First-principles data

Within DD-PBE0 on HSE06 geometries, Cu on Si's site in 3C-SiC in F-43m (3C polytype, charge +1, spin 1, about C3v symmetry, nucleus: Cu with 4 C at 2.00 to 2.03 Å, part of the defect and with the most spin) (remark: transition-metal guests' couplings missed their lab check; much of the isotropic part may be the PAW potential's error; the orbital term is left out, and may be large) is found to have an isotropic hyperfine coupling constant a_iso for ⁶³Cu of -120 MHz.